Simulation summary

[hybrid DFT (HSE06)] O vacancy with 2 N in place of 2 O beside it near the interface of amorphous HfO2 on amorphous In2O3, 1.3 angstroms inside the In2O3 (amorphous) from interface 1 (remark: one site in one model; the glass itself may hold the carrier; the defect moves or rebonds away from this site; an unsure charge correction; this method missed its lab check): (+6/+5) charge transition level above the VBM of amorphous In2O3 = 1.64 eV, (+5/+2) charge transition level above the VBM of amorphous In2O3 = 2.04 eV